DFT results

1. Ba-substituted polar orthorhombic ZrO2 with Ba on 6.25% of cation sites and 3.12% of the O sites vacant to compensate it, stress-free, one quasi-random Zr30Ba2O62 cell, single domain, axis 1 the long one and 3 along the polarization as counted from fluorite: r2SCAN meta-GGA (remark: not checked against measurements) piezoelectric constant d33 -2.2 pm/V, piezoelectric constant d31 -3.3 pm/V, piezoelectric constant d32 -6.0 pm/V, piezoelectric constant d15 -7.0 pm/V, piezoelectric constant d24 5.9 pm/V, piezoelectric constant d33,f of a clamped film (along c) -5.00 pm/V
2. ZnO (wurtzite), Na content 4.17% and Y content 4.17% of cation sites, stress-free, one quasi-random Zn44Na2Y2O48 cell, single domain: HSE06 hybrid DFT (remark: the same calculation in r2SCAN+rVV10 missed its lab check) piezoelectric constant d33 14.9 pm/V, piezoelectric constant d31 -6.7 pm/V, piezoelectric constant d15 -10.4 pm/V, piezoelectric constant d33,f of a clamped film (along c) 7.52 pm/V
3. polar orthorhombic (Pca21) HfO2 with Zr on 50% of the cation sites, stress-free, one quasi-random Hf16Zr16O64 cell, single domain, axis 1 the long one and 3 along the polarization as counted from fluorite: HSE06 hybrid DFT (remark: not checked against measurements) piezoelectric constant d33 -1.7 pm/V, piezoelectric constant d31 -4.0 pm/V, piezoelectric constant d32 -1.9 pm/V, piezoelectric constant d15 -3.5 pm/V, piezoelectric constant d24 6.2 pm/V, piezoelectric constant d33,f of a clamped film (along c) -3.32 pm/V
4. AlN (wurtzite), Mg content 8.33% and Ta content 4.17% of cation sites, stress-free, one quasi-random Al42Mg4Ta2N48 cell, single domain: r2SCAN meta-GGA (remark: the same calculation in r2SCAN+rVV10 missed its lab check) piezoelectric constant d33 6.8 pm/V, piezoelectric constant d31 -2.6 pm/V, piezoelectric constant d15 -2.5 pm/V, piezoelectric constant d33,f of a clamped film (along c) 5.05 pm/V
5. wurtzite AlN with Ca on 12.5% of the cation sites and Ti on 12.5% of the cation sites, stress-free, one quasi-random Al36Ca6Ti6N48 cell, single domain: r2SCAN+rVV10 (remark: this method missed its lab check) piezoelectric constant d33 9.5 pm/V, piezoelectric constant d31 -3.6 pm/V, piezoelectric constant d15 -3.0 pm/V, piezoelectric constant d33,f of a clamped film (along c) 6.31 pm/V
6. Pca2₁ HfO2 with 6.25% Te on the cation sites, stress-free, one quasi-random Hf30Te2O64 cell, single domain, axis 1 the long one and 3 along the polarization as counted from fluorite: HSE06 hybrid DFT (remark: not checked against measurements) piezoelectric constant d33 -0.9 pm/V, piezoelectric constant d31 -4.4 pm/V, piezoelectric constant d32 -1.2 pm/V, piezoelectric constant d15 -3.6 pm/V, piezoelectric constant d24 5.4 pm/V, piezoelectric constant d33,f of a clamped film (along c) -2.43 pm/V
7. Zn-substituted wurtzite GaN, 12.5% on cation sites, with 4.17% of N sites vacant to compensate, stress-free, one quasi-random Ga42Zn6N46 cell, single domain: DFT-LDA (remark: the same calculation in r2SCAN+rVV10 missed its lab check) piezoelectric constant d33 3.2 pm/V, piezoelectric constant d31 -1.8 pm/V, piezoelectric constant d15 -4.0 pm/V, piezoelectric constant d33,f of a clamped film (along c) 2.30 pm/V
8. ZnO (wurtzite), Li content 25% and B content 25% of cation sites, stress-free, one quasi-random Zn24Li12B12O48 cell, single domain: r2SCAN meta-GGA (remark: the same calculation in r2SCAN+rVV10 missed its lab check) piezoelectric constant d33 16.0 pm/V, piezoelectric constant d31 -7.8 pm/V, piezoelectric constant d15 -8.2 pm/V, piezoelectric constant d33,f of a clamped film (along c) 8.13 pm/V
9. wurtzite Al0.75Sc0.25N doped with 8.33% B on the cation sites, stress-free, one quasi-random Al32Sc12B4N48 cell, single domain: DFT-LDA (remark: the same calculation in r2SCAN+rVV10 missed its lab check) piezoelectric constant d33 18.9 pm/V, piezoelectric constant d31 -6.8 pm/V, piezoelectric constant d15 -2.8 pm/V, piezoelectric constant d33,f of a clamped film (along c) 11.27 pm/V
10. wurtzite Al0.83Sc0.17N with Y on 2.08% of the cation sites, stress-free, one quasi-random Al39Sc8YN48 cell, single domain: DFT (PBEsol) (remark: the same calculation in r2SCAN+rVV10 missed its lab check) piezoelectric constant d33 12.9 pm/V, piezoelectric constant d31 -5.0 pm/V, piezoelectric constant d15 -3.4 pm/V, piezoelectric constant d33,f of a clamped film (along c) 8.01 pm/V
11. Al0.67Sc0.33N (wurtzite), Zn content 8.33% and Ti content 8.33% of cation sites, stress-free, one quasi-random Al24Sc16Ti4Zn4N48 cell, single domain: HSE06 hybrid DFT (remark: the same calculation in r2SCAN+rVV10 missed its lab check; uncertain, as one strain is very soft; functionals disagree widely) piezoelectric constant d33 38.6 pm/V
12. Al0.75Sc0.25N (wurtzite), Mg content 4.17% and Si content 4.17% of cation sites, stress-free, one quasi-random Al32Sc12Si2Mg2N48 cell, single domain: DFT-LDA (remark: the same calculation in r2SCAN+rVV10 missed its lab check) piezoelectric constant d33 19.7 pm/V, piezoelectric constant d31 -7.2 pm/V, piezoelectric constant d15 -3.0 pm/V, piezoelectric constant d33,f of a clamped film (along c) 11.09 pm/V
13. wurtzite GaN with Ca on 12.5% of the cation sites and Si on 12.5% of the cation sites, stress-free, one quasi-random Ga36Ca6Si6N48 cell, single domain: r2SCAN meta-GGA (remark: the same calculation in r2SCAN+rVV10 missed its lab check) piezoelectric constant d33 3.6 pm/V, piezoelectric constant d31 -1.6 pm/V, piezoelectric constant d15 -3.7 pm/V, piezoelectric constant d33,f of a clamped film (along c) 2.51 pm/V
14. Mg-substituted wurtzite Al0.67Sc0.33N, 12.5% on cation sites, with 4.17% of N sites vacant to compensate, stress-free, one quasi-random Al26Sc16Mg6N46 cell, single domain: r2SCAN meta-GGA (remark: the same calculation in r2SCAN+rVV10 missed its lab check) piezoelectric constant d33 33.9 pm/V, piezoelectric constant d31 -11.6 pm/V, piezoelectric constant d15 -2.4 pm/V, piezoelectric constant d33,f of a clamped film (along c) 16.97 pm/V
15. La/Nb co-substituted Pca2₁ HfO2 (La on 6.25% of cation sites, Nb on 6.25% of cation sites), stress-free, one quasi-random Hf28La2Nb2O64 cell, single domain, axis 1 the long one and 3 along the polarization as counted from fluorite: DFT-LDA (remark: not checked against measurements) piezoelectric constant d33 -3.3 pm/V, piezoelectric constant d31 -2.1 pm/V, piezoelectric constant d32 -1.4 pm/V, piezoelectric constant d15 -1.9 pm/V, piezoelectric constant d24 8.6 pm/V, piezoelectric constant d33,f of a clamped film (along c) -4.53 pm/V
16. wurtzite ZnO with germanium substituted on 4.17% of cation sites and a compensating cation-vacancy concentration of 4.17% of cation sites, stress-free, one quasi-random Zn44Ge2O48 cell, single domain: HSE06 hybrid DFT (remark: the same calculation in r2SCAN+rVV10 missed its lab check) piezoelectric constant d33 10.6 pm/V, piezoelectric constant d31 -5.2 pm/V, piezoelectric constant d15 -10.0 pm/V, piezoelectric constant d33,f of a clamped film (along c) 5.86 pm/V
17. wurtzite AlN doped with 25% Sb on the cation sites, stress-free, one quasi-random Al36Sb12N48 cell, single domain: DFT-LDA (remark: the same calculation in r2SCAN+rVV10 missed its lab check) piezoelectric constant d33 0.4 pm/V, piezoelectric constant d31 0.4 pm/V, piezoelectric constant d15 -2.8 pm/V, piezoelectric constant d33,f of a clamped film (along c) 0.77 pm/V
18. ZrO2:(Sc,F) in the polar Pca2₁ phase, 6.25% cation-site Sc and 3.12% anion-site F, stress-free, one quasi-random Zr30Sc2O62F2 cell, single domain, axis 1 the long one and 3 along the polarization as counted from fluorite: r2SCAN+rVV10 (remark: not checked against measurements) piezoelectric constant d33 -2.3 pm/V, piezoelectric constant d31 -2.5 pm/V, piezoelectric constant d32 -3.1 pm/V, piezoelectric constant d15 -3.1 pm/V, piezoelectric constant d24 7.7 pm/V, piezoelectric constant d33,f of a clamped film (along c) -4.05 pm/V
19. wurtzite Ga0.75Sc0.25N with In on 2.08% of the cation sites, stress-free, one quasi-random Ga35Sc12InN48 cell, single domain: r2SCAN meta-GGA (remark: the same calculation in r2SCAN+rVV10 missed its lab check) piezoelectric constant d33 8.2 pm/V, piezoelectric constant d31 -3.3 pm/V, piezoelectric constant d15 -3.2 pm/V, piezoelectric constant d33,f of a clamped film (along c) 5.31 pm/V
20. polar orthorhombic (Pca21) ZrO2 with Sc on 3.12% of the cation sites and V on 3.12% of the cation sites, stress-free, one quasi-random Zr30ScVO64 cell, single domain, axis 1 the long one and 3 along the polarization as counted from fluorite: HSE06 hybrid DFT (remark: not checked against measurements) piezoelectric constant d33 -1.7 pm/V, piezoelectric constant d31 -7.1 pm/V, piezoelectric constant d32 -2.3 pm/V, piezoelectric constant d15 -8.0 pm/V, piezoelectric constant d24 7.6 pm/V, piezoelectric constant d33,f of a clamped film (along c) -3.98 pm/V
21. wurtzite Zn0.67Mg0.33O with indium substituted on 8.33% of cation sites and a compensating cation-vacancy concentration of 4.17% of cation sites, stress-free, one quasi-random Zn26Mg16In4O48 cell, single domain: DFT-LDA (remark: the same calculation in r2SCAN+rVV10 missed its lab check) piezoelectric constant d33 66.8 pm/V, piezoelectric constant d31 -22.8 pm/V, piezoelectric constant d15 -8.4 pm/V, piezoelectric constant d33,f of a clamped film (along c) 23.34 pm/V
22. GaN (wurtzite), Sr content 8.33% and Si content 8.33% of cation sites, stress-free, one quasi-random Ga40Sr4Si4N48 cell, single domain: r2SCAN meta-GGA (remark: the same calculation in r2SCAN+rVV10 missed its lab check) piezoelectric constant d33 3.8 pm/V, piezoelectric constant d31 -1.6 pm/V, piezoelectric constant d15 -3.9 pm/V, piezoelectric constant d33,f of a clamped film (along c) 2.75 pm/V
23. charge-compensated La/Ge co-doped polar orthorhombic Hf0.5Zr0.5O2 (Pca2_1) with La on 6.25% and Ge on 3.12% of cation sites and vacancies on 1.56% of O sites, stress-free, one quasi-random Zr15Hf14La2GeO63 cell, single domain, axis 1 the long one and 3 along the polarization as counted from fluorite: r2SCAN+rVV10 (remark: not checked against measurements) piezoelectric constant d33 -2.1 pm/V, piezoelectric constant d31 -2.0 pm/V, piezoelectric constant d32 -2.0 pm/V, piezoelectric constant d15 -1.3 pm/V, piezoelectric constant d24 9.7 pm/V, piezoelectric constant d33,f of a clamped film (along c) -3.45 pm/V
24. ZnO (wurtzite), Na content 4.17% and Al content 4.17% of cation sites, stress-free, one quasi-random Zn44Na2Al2O48 cell, single domain: HSE06 hybrid DFT (remark: the same calculation in r2SCAN+rVV10 missed its lab check) piezoelectric constant d33 10.0 pm/V, piezoelectric constant d31 -4.8 pm/V, piezoelectric constant d15 -9.9 pm/V, piezoelectric constant d33,f of a clamped film (along c) 5.42 pm/V
25. wurtzite AlN with La on 4.17% of the cation sites, stress-free, one quasi-random Al46La2N48 cell, single domain: HSE06 hybrid DFT (remark: the same calculation in r2SCAN+rVV10 missed its lab check) piezoelectric constant d33 5.9 pm/V, piezoelectric constant d31 -2.4 pm/V, piezoelectric constant d15 -3.8 pm/V, piezoelectric constant d33,f of a clamped film (along c) 4.38 pm/V
26. polar orthorhombic (Pca21) HfO2 with Gd on 6.25% of the cation sites, Ce on 3.12% of the cation sites and compensating vacancies on 1.56% of the O sites, stress-free, one quasi-random Hf29Gd2CeO63 cell, single domain, axis 1 the long one and 3 along the polarization as counted from fluorite: DFT-LDA (remark: not checked against measurements) piezoelectric constant d33 -2.7 pm/V, piezoelectric constant d31 -0.4 pm/V, piezoelectric constant d32 -2.4 pm/V, piezoelectric constant d15 -0.6 pm/V, piezoelectric constant d24 8.2 pm/V, piezoelectric constant d33,f of a clamped film (along c) -3.67 pm/V
27. ZnO (wurtzite), Li content 4.17% and Ga content 4.17% of cation sites, stress-free, one quasi-random Zn44Li2Ga2O48 cell, single domain: DFT-LDA (remark: the same calculation in r2SCAN+rVV10 missed its lab check) piezoelectric constant d33 11.8 pm/V, piezoelectric constant d31 -5.9 pm/V, piezoelectric constant d15 -13.7 pm/V, piezoelectric constant d33,f of a clamped film (along c) 5.74 pm/V
28. polar orthorhombic (Pca21) ZrO2 with Al on 3.12% of the cation sites, Sc on 3.12% of the cation sites and compensating vacancies on 1.56% of the O sites, stress-free, one quasi-random Zr30AlScO63 cell, single domain, axis 1 the long one and 3 along the polarization as counted from fluorite: HSE06 hybrid DFT (remark: not checked against measurements) piezoelectric constant d33 -1.2 pm/V, piezoelectric constant d31 -4.6 pm/V, piezoelectric constant d32 -2.5 pm/V, piezoelectric constant d15 -4.5 pm/V, piezoelectric constant d24 10.4 pm/V, piezoelectric constant d33,f of a clamped film (along c) -3.08 pm/V
29. wurtzite GaN doped with 41.7% Lu on the cation sites, stress-free, one quasi-random Ga28Lu20N48 cell, single domain: DFT-LDA (remark: the same calculation in r2SCAN+rVV10 missed its lab check) piezoelectric constant d33 20.2 pm/V, piezoelectric constant d31 -8.2 pm/V, piezoelectric constant d15 -4.3 pm/V, piezoelectric constant d33,f of a clamped film (along c) 9.57 pm/V
30. wurtzite GaN with Sc on 41.7% of the cation sites, with the dopants filling whole columns along c, stress-free, Ga28Sc20N48 cell, single domain: r2SCAN+rVV10 (remark: this method missed its lab check) piezoelectric constant d33 16.6 pm/V, piezoelectric constant d31 -6.3 pm/V, piezoelectric constant d15 -3.1 pm/V, piezoelectric constant d33,f of a clamped film (along c) 9.17 pm/V
31. AlN (wurtzite), Be content 16.7% and Hf content 16.7% of cation sites, stress-free, one quasi-random Al32Be8Hf8N48 cell, single domain: r2SCAN+rVV10 (remark: this method missed its lab check) piezoelectric constant d33 14.0 pm/V, piezoelectric constant d31 -5.1 pm/V, piezoelectric constant d15 -1.2 pm/V, piezoelectric constant d33,f of a clamped film (along c) 9.06 pm/V
32. Mg/Ta co-substituted Pca2₁ ZrO2 (Mg on 3.12% of cation sites, Ta on 6.25% of cation sites), stress-free, one quasi-random Zr29Ta2MgO64 cell, single domain, axis 1 the long one and 3 along the polarization as counted from fluorite: r2SCAN meta-GGA (remark: not checked against measurements) piezoelectric constant d33 -2.0 pm/V, piezoelectric constant d31 -5.0 pm/V, piezoelectric constant d32 -2.8 pm/V, piezoelectric constant d15 -4.3 pm/V, piezoelectric constant d24 8.7 pm/V, piezoelectric constant d33,f of a clamped film (along c) -4.09 pm/V